Computed values

Q: What does r2SCAN+rVV10//rev-vdW-DF2 give for cyclic CCCH₂CH₂CCHCH₂CH₂ adsorbed on the Ir(100) surface (remark: the same calculation in rev-vdW-DF2 missed its lab check)?
A: The formation energy (against CH4(g) and H2(g)) is 6.34 eV.